AuNa3S2 (space group R-3c), Au-197 Mossbauer data | r²SCAN | quadrupole splitting (Au) -6.49 mm/s | field gradient Vzz (Au) -61.2 ×10²¹ V/m² | field gradient's asymmetry (Au) 0.00
CuIr2Mg8 (space group C2/m) | r²SCAN | field gradient Vzz (Ir) -9.43 ×10²¹ V/m² | field gradient's asymmetry (Ir) 0.47 | quadrupole coupling size (Ir) 186 MHz | highest NQR line (Ir) 96.4 MHz
Yb3PbO (space group Pm-3m) | HSE06 + spin-orbit coupling | undoped Seebeck coefficient with scattering by density of states (300 K) -48 μV/K | undoped Seebeck coefficient with scattering by density of states (600 K) -20 μV/K | undoped Seebeck coefficient with scattering by density of states (900 K) -16 μV/K
Ag2MoI4O14 (space group C2/c), on the r2SCAN structure | G0W0@PBE | computed band gap 3.9 eV
CoNiTi2 (space group Amm2) | r2SCAN + spin-orbit coupling | magnetic anisotropy constant 0.0040 MJ/m³ | magnetic anisotropy energy 0.0013 meV per magnetic atom
GaHf5Sb3 (space group P63/mcm), neutral v(Sb) center, under antimony-rich conditions | r²SCAN (remark: ends as Ga on Sb's site beside a vacancy of Ga) | defect formation energy 1.4 eV
NiS6Ti3 (space group R-3) | r²SCAN | spin wave stiffness 3540 meV Å² | exchange stiffness 2.3 pJ/m
AuS5Y7 (space group Cmcm), Au-197 Mossbauer data | r²SCAN | quadrupole splitting (Au) -2.33 mm/s | field gradient Vzz (Au) -19.9 ×10²¹ V/m² | field gradient's asymmetry (Au) 0.82